Computed values

PBEsol on r2SCAN geometries run on substitutional Ti on the W site in amorphous W36Si14N50, mean value over the sites sampled (remark: not checked against measurements; a learned potential made the glass) finished: substitutional formation energy referenced to bulk Ti and bulk W = -2.22 eV